Calculated properties

| Formula | Space group | System | Method | Remark | Result |
|---|---|---|---|---|---|
| a-In-Zn-O (cation ratio In:Zn = 1:2) | - | O atom (bonded to 2 In and 2 Zn; 3.04 Å from the defect) at an O vacancy with one H 2.9 Å away (charge -1; as H on metal; the missing O was bonded to 1 In and 3 Zn; the metals nearest to the vacant site are Zn at 1.5 Å, Zn at 1.6 Å, Zn at 1.9 Å, In at 2.7 Å and In at 2.9 Å) | r²SCAN | such values missed their lab check; a learned potential made the glass; metals trap two of the electrons, and in HSE06 such forms are almost never as stable as charge +1 | quadrupole coupling C_Q of ¹⁷O -3.89 MHz; field-gradient asymmetry η 0.22 |
| clean amorphous Al<sub>2</sub>O<sub>3</sub> | - | C atom (in C4H12NSi; bonded to 3 H and N; one of 2 alike) of reacted SiMe3(NMe2) (split into C4H12NSi (on Al and O) and CH3 (on Al)), at a coverage of 0.90/nm² | HSE06 ΔSCF on r²SCAN+rVV10 geometries | its lab check passed, but had no case like this; one small patch, and a learned potential made the glass; other products may be lower | core-level C 1s binding energy (from the vacuum level of the adsorbate-free surface, calibrated to one measured line) 291.76 eV |
| the gas-phase reaction WOCl4(PH3) → WOCl4 + PH3 | - | - | a collision-limit estimate on CCSD(T)//PBE0-D3(BJ) | not checked against measurements | log10 of an upper bound on the high-pressure rate constant in s⁻¹ (200 °C) 12.4 |
| β-ZrF<sub>4</sub>(100) with one added ZrF<sub>4</sub> unit | - | reaction Zr(tfac)* + 3 F* → ZrF3(tfac)(g) (tfac = trifluoroacetylacetonate) at the added Zr atom (originally bonded to 6 F), 1.54 nm² surface cell | r²SCAN+rVV10 | not checked against measurements | desorption energy of the etch product 2.63 eV |
| metathesis reaction WO<sub>2</sub>(C<sub>2</sub>H<sub>5</sub>)Cl + Zn(C<sub>2</sub>H<sub>5</sub>)<sub>2</sub> → WO<sub>2</sub>(C<sub>2</sub>H<sub>5</sub>)<sub>2</sub> + Zn(C<sub>2</sub>H<sub>5</sub>)Cl in the gas phase | - | - | PBE0-D3(BJ)//ωB97X-D3(BJ) | not checked against measurements | reaction enthalpy at 298 K -28.0 kJ/mol |
| scission of surface-bound Al(CH<sub>3</sub>)<sub>2</sub> into surface-bound Al(CH<sub>3</sub>) and CH<sub>3</sub> on Co(0001) | - | - | harmonic transition-state theory on optB88-vdW//rev-vdW-DF2 | the same calculation in rev-vdW-DF2 missed its lab check on barriers | log10 of the forward rate constant in s⁻¹ (200 °C) 11.7; log10 of the forward rate constant in s⁻¹ (300 °C) 11.8; log10 of the forward rate constant in s⁻¹ (400 °C) 11.9; log10 of the backward rate constant in s⁻¹ (300 °C, per site at unit coverages) 8.1 |
| Ir | Fm-3m | (111) cleavage through a layer of interstitial F, fluorine sheet concentration 3.91/nm², equivalent to 1 in every 4 primitive planar cells, neutral supercell, split at an interlayer distance of 2.22 Å | RPBE on rescaled r²SCAN geometries | not checked against measurements; may be of another magnetic state | change in the rigid work of separation per F atom (from the pure crystal's) -4.94 eV; peak traction (in rigid separation, estimated at r2SCAN's peak opening) 11.3 GPa; relative change in the peak traction (from the pure crystal's, estimated at r2SCAN's peak opening) -69.7 % |
| HfO2 | Pca21 | C on O's site next to N on O's site, in its lowest form at each charge | DD-r²SCAN | not checked against measurements | relaxation volume (charge +3, Fermi level at the valence band top) 6.9 Å³; relaxation volume (charge +3, Fermi level at the conduction band bottom) 12.3 Å³; slope of the formation energy with tensile biaxial strain in the (001) plane (charge +3, Fermi level at the valence band top) -72 meV/%; slope of the formation energy with tensile strain under uniaxial stress along [100] (charge +3, Fermi level at the valence band top) -86 meV/% |
| fluorinated anatase TiO2(101), with 10.3 F per nm² | - | reaction Ti* + 4 F* + NH3(g) → Ti vacancy + TiF4(NH3)(g) at a top Ti atom (originally bonded to 4 O and 2 F), 1.16 nm² cell | rev-vdW-DF2//r²SCAN+rVV10 | not checked against measurements | overall reaction energy per atom removed 2.10 eV |
| oxygen interstitial defect in a-In-Ga-O, In/Ga = 1/1 | - | relative to (1/2)O<sub>2</sub> with E<sub>F</sub> at the CB minimum, site whose relaxed q = 0 state is a peroxy group, bonds in Å: first O to Ga 1.91 and In 2.38, second O to In 2.12 and 2.13 | DD-PBE0 | a learned potential made the glass; not checked against measurements, and a related check on crystals missed; a single hole may be bound too weakly; one site in one model | formation energy (charge -1) 0.33 eV |
| hexagonal GaN | - | Rh-for-Ga substitution, charge 0, spin 1, about C3v symmetry, nucleus: Ga with 4 N at 1.92 to 1.95 Å, 3.22 Å from the atom with the most spin, mean of 6 alike | HSE | - | quadrupole coupling eQVzz/h of ⁶⁹Ga -5.74 MHz; field-gradient asymmetry η 0.39; net spin on the atom (in its Voronoi cell) 0.010 electrons; net p spin on the atom (in its PAW sphere) 0.001 electrons; net d spin on the atom (in its PAW sphere) 0.006 electrons |
| HfZrO<sub>4</sub> | Pc | complex of an O monovacancy and a Sc-for-Hf substitution, polar orthorhombic phase, Hf and Zr in alternate (001) planes, charge +2, spin 1/2, on the O site with 2 Hf and 1 Zr at a mean 2.11 Å, about C1 symmetry, nucleus: O with 2 Zr at 2.02 to 2.30 Å and 1 Hf at 2.11 Å, 2.54 Å from the atom with the most spin | r²SCAN on HSE06 geometries | the sign means little, as η is near 1 | quadrupole coupling eQVzz/h of ¹⁷O 2.06 MHz |
| HCOOH* decomposition to HCOO* and H* on the (211) face of rhodium carrying 1.7 acetylacetonate groups per square nanometer | - | 1.78 nm² cell, acac: acetylacetonate | rev-vdW-DF2 | - | O-H distance in the transition state (breaking bond) 1.53 Å; magnitude of the transition state's imaginary frequency (rigid slab) 241 cm-1; net Bader charge on the adsorbate in the transition state -0.37 e; zero-point correction to the forward barrier -0.19 eV |
| antiferrodistortive SrTiO<sub>3</sub> | - | Ni-for-Ti substitution, net spin moment: 1 μB for charge -1, 2 μB for charge -2 | DD-r²SCAN | one charge is never the lowest (negative U); the carrier changes its orbital on the way; depends on the cell's size; may include a distortion of the host itself; from an extrapolated curve; such barriers missed their lab check, and real ones can be far lower | classical capture barrier from the configuration-coordinate curves (hole capture at charge -2) 0.00 eV |
| h-BN | P6<sub>3</sub>/mmc | complex of N on the B site and a Be-for-B substitution, at the measured lattice, charge 0, spin 1/2, about Cs symmetry, nucleus: N with 3 B at 1.43 to 1.44 Å, 2.89 Å from the atom with the most spin | HSE | - | isotropic ¹⁴N hyperfine coupling a 1.16 MHz; axial ¹⁴N hyperfine coupling b (A∥ = a + 2b) 1.70 MHz; net spin on the atom (in its Voronoi cell) 0.031 electrons; net s spin on the atom (in its PAW sphere) 0.001 electrons; net p spin on the atom (in its PAW sphere) 0.022 electrons |
| MoCl<sub>5</sub> on a Ge(100)-(2×1) slab whose dimer atoms each carry one Cl | - | molecularly adsorbed at 0.78 per nm² | rev-vdW-DF2//r²SCAN+rVV10 | not checked against measurements | adsorption energy (negative if bound) -0.34 eV |
| OH-covered β-Ga<sub>2</sub>O<sub>3</sub>(010) (terminal hydroxyl density 5.8 nm⁻², bridging hydroxyl density 5.8 nm⁻²) | - | C atom (in C2H6Al; bonded to 3 H and Al; C-Al 1.99 Å) of the adsorbed product of the step O-H* + AlMe3 → O-AlMe2* + CH4, at a coverage of 0.73/nm² | r²SCAN+rVV10 | the product may have lower forms | shortest bond length C-H 1.09 Å; longest bond length C-H 1.11 Å; height above the adsorbate-free surface's top heavy atom 0.6 Å |
| atomic F on the Si-terminated C49-TiSi2(021) surface | - | axes a < c < b, the most weakly bound atom of an adsorbed layer of 4.9 F atoms/nm² (4 per cell), with the others left on the surface, most stable site | rev-vdW-DF2 | the real surface would probably be partly covered by its own adatoms | largest displacement of a host atom (in the cell, from all its F atoms together) 0.35 Å; strain energy of the host lattice (in the cell, from all its F atoms together) 0.74 eV |
| w-AlN | - | complex of an Y-for-Al substitution and a Si-for-Al substitution, charge state +1 | r²SCAN | - | Bader charge of Al (mean over 2 atoms 3.5 Å from the defect's centre) 2.40 e; Bader charge of N (one atom 3.6 Å from the defect's centre) -2.27 e; Bader charge of Al (one atom 4.0 Å from the defect's centre) 2.40 e; Bader charge of Al (mean over 3 atoms 4.1 Å from the defect's centre) 2.40 e; Bader charge of Al (one atom 4.2 Å from the defect's centre) 2.40 e; Bader charge of Al (one atom 4.7 Å from the defect's centre) 2.40 e |
| the aqueous equilibrium [Mn(C6H5N3)(H2O)5]²⁺ ⇌ [Mn(C6H4N3)(H2O)5]⁺ + H⁺ | - | ligand, in any protonation state: benzotriazole | LC-ωPBE-D3(BJ)/SMD//B3LYP-D4 with no outer waters and a literature proton hydration energy | the same calculation in ωB97M-V/SMD missed its lab check; the method's mean absolute error on like measurements is 4.1 log units; a structure keeps a stray imaginary mode | pKa at 25 °C 8.1 |
| initially bare NiSi(010), in the setting Pnma, whose b is the shortest axis, after adsorbing 0.9 S per nm² | - | 1.13 nm² cell | r²SCAN+rVV10 | a rebuilt layer, which a real surface needn't reach; from a provisional projection; the starting surface has a lower form | mean S-Ni ICOHP (added S bonded to 1 Ni and 2 Si) -1.59 eV; mean S-Ni bond order ICOBI (added S bonded to 1 Ni and 2 Si) 0.28; mean S-Si ICOHP (added S bonded to 1 Ni and 2 Si) -5.56 eV; mean S-Si bond order ICOBI (added S bonded to 1 Ni and 2 Si) 0.80 |
| low-density a-InGaZnO<sub>4</sub> (ρ = 5.53 g/cm³) | - | O atom (bonded to 1 In, 1 Ga and 2 Zn; 3.98 Å from the defect) at interstitial H (charge +1; as a hydroxyl; nearest metals Ga at 2.3 Å, Zn at 2.4 Å, Zn at 2.5 Å, Zn at 2.5 Å and Ga at 2.9 Å) | HSE06 on r²SCAN geometries | such values missed their lab check; a learned potential made the glass | quadrupole coupling C_Q of ¹⁷O 2.38 MHz |
| a-Ga-Zn-O (cation ratio Ga:Zn = 1:1) | - | O atom (neighbours Ga at 1.84 Å (which has 4 O), Zn at 1.90 Å (4 O), Zn at 1.94 Å (4 O)), quenched structure 8, no defects, broadening of 1 eV, energy axis shifted so the ZnO peak matches experiment | r²SCAN with half a core hole | such values missed their lab check; a learned potential made the glass | onset of the O K-edge absorption (where the cross-section reaches 0.25 Mb) 532.19 eV; centroid of the O K-edge absorption (over 528 to 548 eV) 538.94 eV; peak energy of the O K-edge absorption (1st of 2 peaks) 536.6 eV; peak energy of the O K-edge absorption (2nd of 2 peaks) 543.1 eV |
| antiparallel CdCl<sub>2</sub>/HfSe<sub>2</sub> heterobilayer (CdCl<sub>2</sub> on top) at the midpoint between the AbC AcB and AbC BaC stackings | - | atomic planes listed from the bottom, A/B/C for anions, layers strained to share one in-plane unit cell | rev-vdW-DF2 | not checked against measurements | electrostatic potential step (vacuum above minus below) 49.5 mV |